Computed values

- ScMnSi (P4/nmm), (001) facet, 13.3 Å film: PBEsol work function 3.33 eV
- HfGe2Si3N8 (R-3m), Al substituting for Si, 1 in 6: MACE-MPA-0 (machine-learned potential) substitution energy -0.63 eV
- Cu3AgP4Se4 (Pm): r2SCAN-L (remark: doubtful: it includes the strain energy of another functional's geometry) energy of formation -0.12 eV per atom
- ordered TaW0.5Mo0.5N2 (P2/m), Hf atom occupying a Ta lattice site (site 2 of 2), 1 in 8: PBEsol substitution energy -0.77 eV
- ordered TiS0.5Te1.5 (Pm), two-dimensional (2D) nanosheet, 2 layers: HSE06+D3(BJ) density of states within about 0.2 eV of the Fermi level 0.224 states/eV per atom
- TaW3S8 (Imm2), Cl substituting for S (site 4 of 4), 1 in 16: GFN1-xTB (tight binding) density of states within about 0.4 eV of the Fermi level 0.284 states/eV per atom
- Bi2SSe2 (R3m): HSE06+D3 computed band gap 1.26 eV
- Ca4Bi2O (I4/mmm), Sb atom occupying a Bi lattice site, 1 in 10: LDA computed widest gap near the Fermi level 0.840 eV, computed gap between filled and empty levels 0.840 eV